DFT results

| formula | symmetry | method | result |
|---|---|---|---|
| BiEu3Na3Sb2 | No. 189 | PET-OMat-S (machine-learned potential) | lowest q = 0 optical phonon frequency ν_opt (minus sign if imaginary) 56.31 cm⁻¹ |
| AuYZn4 | No. 216 | WC | mean atomic volume 16.6 Å³ per atom |